Calculated properties

- β-Si3N4, Si–Si defect pair (Si_N–Si_N), charge -1, spin 1/2, on the N site with 3 Si at a mean 1.73 Å and the N site with 3 Si at a mean 1.73 Å, about C1 symmetry, nucleus: Si with 3 N at 1.75 to 1.81 Å and 1 Si at 2.17 Å, with the most spin: DD-PBE0 on HSE06 geometries (remark: this charge is never the stable one) atomic spin population (Voronoi partitioning) 0.246 electrons
- a single Al adatom on monolayer h-BN under 3% of biaxial tension: transition-state theory on PBEsol with r2SCAN+rVV10's prefactor (remark: the same calculation in r2SCAN+rVV10 missed its lab check on barriers; only a scale, as the barrier is under 3 kT) single-path hopping rate in the most favourable direction at 25 °C 2.4e+11 s⁻¹, single-path hopping rate in the most favourable direction at 100 °C 4.2e+11 s⁻¹, single-path hopping rate in the most favourable direction at 250 °C 8.2e+11 s⁻¹, single-path hopping rate in the most favourable direction at 400 °C 1.2e+12 s⁻¹
- wurtzite GaN, Li–Sc defect pair (Li_Ga–Sc_Ga), charge -2, Cs symmetry, local vibrational mode: the 7th highest of 9, in a phonon gap: r²SCAN (remark: its lab check passed, but had no case like this) wave number within the harmonic approximation 431 cm^-1, harmonic vibrational wavenumber after ⁷Li → ⁶Li substitution of the defect Li atom 438 cm^-1
- amorphous InGaZnO4 (cooled at 3 K/ps), O atom (bonded to 1 In and 2 Ga at 1.83 to 2.31 Å), defect-free, quenched sample 6: HSE06 on r2SCAN geometries (remark: such values missed their lab check; a learned potential made the glass; the sign means little, as η is near 1) ¹⁷O quadrupolar coupling constant C_Q -4.33 MHz
- Ni3Si [Pm-3m], one Cl atom captured by the Ni monovacancy, relative to the vacancy-free host, Cl adjacent to 4 Ni and 4 Si, HCl as Cl source and H2 as by-product, pure Ni as reservoir for the removed Ni: PBEsol on rescaled r2SCAN geometries (remark: not checked against measurements) solution energy without ZPE correction 4.58 eV, energy of solution corrected for zero-point vibrations using r2SCAN frequencies 4.59 eV
- reaction Ni(EtCp)2* → Ni(EtCp)* + (EtCp)* on Ni/Si-terminated NiSi(111) precovered with 5.2 Cl per nm², in-plane cell area 1.54 nm²: harmonic transition-state theory on rev-vdW-DF2 (remark: this method missed its lab check on clean surfaces' barriers; the layer rearranges into a higher form than its reference, and a lower one may exist; the search may have missed a lower arrangement of the layer; a lower path may have been missed; DFT didn't follow the whole path; the saddle is mainly another motion than the bond's breaking; may be too fast, as any rise to the separated fragments isn't counted) lg(k_fwd/s⁻¹) at 200 °C 0.1, lg(k_fwd/s⁻¹) at 300 °C 2.2, lg(k_fwd/s⁻¹) at 400 °C 3.7
- Ti(0001) at a terrace loading of 0.8 Br/nm², etch step *Ti + *Br → TiBr(g) (the Ti is an adatom, and takes Br from the terrace), surface area of 1.19 nm² per cell: r2SCAN+rVV10 (remark: not checked against measurements; r2SCAN+rVV10's magnetism here may be an artefact; the open-shell product is less sure; the saddle may be that of another motion) highest overall barrier between any state and a later state, with the desorption step counted 4.59 eV
- elementary step CHCHCCO* + * → CHCHC* + CO* on Rh(100): rev-vdW-DF2 (remark: not checked against measurements) ΔrE for separately adsorbed species -0.53 eV
- InAl3As4 [P-43m], vanadium (V, which isn't a vacancy) on In's site, an ordered alloy, in the growth that favours it most, with chemical potentials relative to the elements of -1.33 eV for V and -0.78 eV for In: r2SCAN with HSE06 band edges (remark: not converged with the cell's size; not checked against measurements) defect formation energy at the valence band maximum (q = +1) 1.23 eV
- the reaction Si3H8* → SiH3SiH2* + SiH3* on Si-terminated tetragonal MoSi2(112) precovered with 8.1 Cl per nm², 1.24 nm² cell: harmonic transition-state theory on RPBE//rev-vdW-DF2 (remark: the surface itself rearranges; the layer has a lower arrangement that the search missed; the layer rearranges into a higher form than its reference, and a lower one may exist; may include a further rebuilding of the surface; DFT didn't follow the whole path; the reactant is unbound in this method, so this means little) lg(k_fwd/s⁻¹) at 200 °C -28.1, lg(k_fwd/s⁻¹) at 300 °C -21.1, lg(k_fwd/s⁻¹) at 400 °C -16.3
- amorphous indium gallium oxide with an atomic In:Ga ratio of 1:5, O atom (bonded to 1 In and 2 Ga; 2.59 Å from the defect) at an O vacancy holding one H (charge +1; as H on metal; the missing O was bonded to 4 Ga; nearest metals Ga at 1.9 Å, Ga at 2.2 Å, Ga at 2.3 Å, Ga at 2.5 Å and Ga at 3.3 Å): r²SCAN (remark: not checked against measurements; a learned potential made the glass; without the cell's charged background, about 0.2 eV higher per unit of positive charge; with the core hole its sign may differ) ΔEB(O 1s, initial state) with respect to the pristine-film O average 0.54 eV, defect-induced initial-state shift in the O 1s binding energy of the same atom 0.22 eV
- amorphous gallium zinc oxide with an atomic Ga:Zn ratio of 2:1, O atom (neighbours Ga at 1.89 Å (which has 5 O), Ga at 1.90 Å (4 O), Zn at 2.02 Å (4 O), Zn at 2.09 Å (4 O); 3.89 Å from the defect) at an O vacancy (charge +2; the missing O was bonded to 2 Ga and 2 Zn; nearest metals Ga at 2.1 Å, Ga at 2.3 Å, Zn at 2.4 Å, Zn at 2.7 Å and Ga at 3.6 Å), broadened by 1 eV, energy scale aligned to the experimental peak of ZnO: LAK with a full core hole on r2SCAN geometries (remark: such values missed their lab check; a learned potential made the glass) O K-edge onset energy (σ = 0.25 Mb) 532.86 eV, O K-edge absorption centroid position in the 528–548 eV window 538.75 eV, 1st peak energy in O K-XANES (of 3 peaks) 534.8 eV, photon energy of O K-edge absorption peak 2 of 3 536.6 eV, position of the 3rd of 3 oxygen K-edge X-ray absorption peaks 539.4 eV
- α-quartz SiO2(10-10) with 7.6 vicinal ≡Si-OH per nm², surface O atom (bonded to H and Si, and to Al of the adsorbate; donating an H bond to O; level with the adsorbate-free surface's top heavy atom) beside intact adsorbed AlMe2Cl, adsorbed at an areal density of 0.76/nm²: r2SCAN+rVV10 r(O-H) 1.02 angstrom, r(O-Si) 1.65 angstrom, O(surface)-Al(adsorbate) bond distance 1.92 angstrom, d(H···O) of the donated H-bond 1.52 angstrom
- Ti_Si at the (103)[010] symmetric tilt grain boundary in C11b WSi2, areal solute density 1/1.00 nm⁻²: r²SCAN (remark: not checked against measurements) Rice-Wang change in work of separation per solute atom, solute at its most stable site on either fracture surface (negative if embrittling) 0.01 eV, change in work of separation per unit area (solute at its most stable site on either fracture surface) 0.00 J/m^2, free-surface segregation energy ΔE_seg^FS in WSi2, relative to the solute on a substitutional bulk site, for the most stable site on either fracture surface (negative = segregation favored) -1.65 eV
- reaction Ru(PhEt)(chd)* → Ru(PhEt)* + chd* on Ru(10-15) precovered with 5.9 O per nm², 1.69 nm² cell, PhEt: ethylbenzene, chd: 1,3-cyclohexadiene: RPBE//rev-vdW-DF2 (remark: a bond is so stretched that an adsorbate may be little more than its pieces; the layer rearranges into a higher form than its reference, and a lower one may exist; the barrier may be far too high, as the path may not begin at the reactant's lowest pose; the search may have missed a lower arrangement of the layer; only an estimate, as no saddle converged; the reactant is unbound in this method, so this means little) reaction barrier measured from the adsorbed reactant 0.08 eV
- monoclinic ZrO2 [P2_1/c], La–Ta defect pair (La_Zr–Ta_Zr), charge -1, spin 1/2, about C1 symmetry, nucleus: Zr with 7 O at 2.02 to 2.29 Å, 3.96 Å from the atom with the most spin: HSE (remark: hardly checked against measurements for such a metal; the isotropic part is numerically unsure by about 3 MHz; the isotropic part lacks core polarization) ⁹¹Zr isotropic hyperfine coupling constant 4.51 MHz
- gaseous Se(SiH3)2, name: bis(silyl)selenium: binary-encounter-Bethe (BEB) theory on G0W0 levels//ωB97X-D3(BJ) (remark: not checked against measurements) electron energy at the ionization cross section maximum 58 eV
- amorphous In-Ga-Zn oxide (In:Ga:Zn = 2:3:1), O atom (bonded to 1 In and 2 Ga; 3.22 Å from the defect) at an O vacancy with one H 2.1 Å away (charge -1; as H on metal; the missing O was bonded to 1 In and 2 Ga; the metals nearest to the vacant site are Ga at 1.6 Å, Ga at 1.6 Å, In at 2.3 Å, Ga at 3.5 Å and Ga at 3.8 Å): r²SCAN (remark: not checked against measurements; a learned potential made the glass; metals trap two of the electrons, and in HSE06 such forms are almost never as stable as charge +1; without the cell's charged background, about 0.2 eV higher per unit of positive charge; with the core hole its sign may differ) ΔEB(O 1s, initial state) with respect to the pristine-film O average 0.23 eV, defect-induced initial-state shift in the O 1s binding energy of the same atom -0.14 eV
- aqueous H2O2 oxidation, with HCl participating, of the Ge–Si bond in a cluster mimicking SiGe (GeH2(SiH3)-SiH3), 3 extra explicit H2O, preassociated etchant at 1 mol/L, concerted oxidation: LC-ωPBE-D3(BJ)/SMD//B3LYP-D4 (remark: this method missed its lab check; the change with temperature is unreliable; ωB97M-V's barriers for Ge and SiGe are far above those from measured etch rates) log10(k_Eyring/s⁻¹) per bond at 80 °C with 1 mol/L pre-associated etchant -10.5
- wurtzite AlN, O–Zr defect pair (O_N–Zr_Al), charge +1, spin 1/2, about Cs symmetry, nucleus: Al with 4 N at 1.87 to 1.90 Å, 3.3 Å from the atom with the most spin: DD-PBE0 on HSE06 geometries ²⁷Al CQ -2.16 MHz, atomic spin population (Voronoi partitioning) 0.015 electrons
- HO2⁻-induced Si–O scission in Si(OSiH3)3-OH (a cluster mimicking SiO2) in aqueous medium via a pathway that preserves the reagent's O–O bond, 3 added explicit waters, c(etchant) = 1 mol/L, along the associative path: PBE0-D3(BJ)/SMD//B3LYP-D4 (remark: this method missed its lab check) activation free energy from the separated reactants to the first transition state (Si–O bond formation) at 25 °C 34.2 kJ/mol, Gibbs free energy of the first intermediate (adduct) relative to the separated reactants at 25 °C 10.4 kJ/mol, ΔG‡(TS2, H transfer) measured from the separated reactants at 25 °C 44.7 kJ/mol, G_rel of intermediate 2 (adduct, 25 °C, reference: reactants at infinite separation) 43.1 kJ/mol, free energy of the third transition state (Si-O bond breaking) with respect to the isolated reactants at 25 °C 56.5 kJ/mol
- chromium impurity at the CSL Σ3 (112)[1-10] symmetric tilt boundary in face-centred cubic copper, Cu substitutional site, 3.2 Å off the boundary plane, 1 solute/0.63 nm²: r²SCAN (remark: this method missed its lab check) E_seg vs. substitutional solute in bulk Cu (E_seg < 0: segregation favored) -0.16 eV
- polar orthorhombic (Pca21) Hf0.5Zr0.5O2 with Se on 6.25% of the anion sites, stress-free, one quasi-random Hf16Zr16O60Se4 cell, uniform polarization reversal with oxygen crossing the cation planes, through Pbcm: r2SCAN+rVV10 (remark: this method missed its lab check; real films switch at far lower fields) theoretical intrinsic coercivity from the steepest slope of the polarization-reversal path, forward 7.9 MV/cm, ideal coercive field from the steepest point of the switching energy profile, backward 6.5 MV/cm
- reaction Ni(CH2CHCH2)(Cp)* → Ni(CH2CHCH)(Cp)* + H* on Si-terminated NiSi2(111) precovered with 5.2 H per nm², in-plane cell area 1.15 nm²: RPBE//rev-vdW-DF2 reaction barrier measured from the adsorbed reactant 1.21 eV, transition-state energy referenced to the vapour-phase reactant 1.04 eV
- P21/c HfO2 with 18.8% of the cations replaced by Eu, charge-balanced by O vacancies at 4.69% site concentration, zero pressure, one Hf26Eu6O61 SQS: r2SCAN+rVV10 (remark: not checked against measurements) isotropic aggregate bulk modulus, (KV + KR)/2 186 GPa, GH 86 GPa
- TiSi [Pnma], dissolved Ru, rich limits set by the pure elements or spontaneous vacancies, ignoring other compounds: RPBE on r2SCAN geometries (remark: the same calculation in r2SCAN missed its lab check) activation energy for Ti-vacancy-mediated diffusion at equilibrium under Ti-rich conditions, referenced to the most stable site 7.16 eV, activation energy for Ti-vacancy-mediated diffusion at equilibrium under Si-rich conditions, referenced to the most stable site 4.23 eV
- InSb (110) surface, otherwise clean, reaction Cl* + H* → HCl(g) (recombinative desorption) at two top atoms that face each other across a trough (In-Cl and Sb-H), A = 1.80 nm² per surface cell: rev-vdW-DF2//r2SCAN+rVV10 (remark: r2SCAN+rVV10 missed its lab check on barriers) forward reaction barrier, Ea,fwd 0.37 eV, backward barrier from the adsorbed products 0.09 eV, energetic span δE, max(Ej − Ei) with state j after state i, desorption included 0.68 eV
- Zn substituting for Al at the (211) twin boundary of θ-CuAl2, 1.36 solutes per nm² of boundary: r²SCAN (remark: not checked against measurements; may include another fault beside the boundary) lowest segregation energy relative to the same kind of site in bulk CuAl2 (negative if bound) -0.23 eV
- GaP (F-43m) with Be on 6.25% of the Ga sites (1.5×10²¹ cm⁻³), periodic array of neutral dopants, at the undoped r2SCAN lattice, no spin-orbit coupling: TASK on r2SCAN geometries (remark: the same calculation in HSE06 missed its lab check) plasma effective mass of holes (undoped host, rigid bands, same carrier density) 0.461 m_e, unscreened Drude plasma frequency of the pure host with equivalent rigid-band hole doping 2.15 eV
- amorphous gallium zinc oxide with an atomic Ga:Zn ratio of 5:1, O atom (bonded to 3 Ga; 2.61 Å from the defect) at interstitial H (charge -1; as H on metal; nearest metals Ga at 1.6 Å, Ga at 1.7 Å, Ga at 2.8 Å, Ga at 3.0 Å and Ga at 3.1 Å): r²SCAN (remark: not checked against measurements; a learned potential made the glass; usually not the lowest form at this charge; without the cell's charged background, about 0.2 eV higher per unit of positive charge; with the core hole its sign may differ) ΔEB(O 1s, initial state) with respect to the pristine-film O average -0.06 eV, defect-induced initial-state shift in the O 1s binding energy of the same atom -0.25 eV
- HfZrO4 [Pc], La on Zr's site next to Sr on Hf's site, polar orthorhombic phase, Hf and Zr in alternate (001) planes, charge 0, spin 1/2, about C1 symmetry, nucleus: Sr with 8 O at 2.31 to 3.11 Å, part of the defect, 5.73 Å from the atom with the most spin: PBEsol on HSE06 geometries (remark: the defect's images may have set the spin's place; the isotropic part lacks core polarization) isotropic ⁸⁷Sr hyperfine coupling constant 0.11 MHz, axial hyperfine constant b(⁸⁷Sr) (with A∥ = a + 2b) -0.04 MHz
- cubic Y2O3, Hf at an interstitial site (Hf_i), ground-state configuration along the migration path: HSE (remark: not checked against measurements) defect relaxation volume in charge state +2 at EF = E_VBM 14.1 Å3, relaxation volume for q = +2, EF at the CBM 23.4 Å3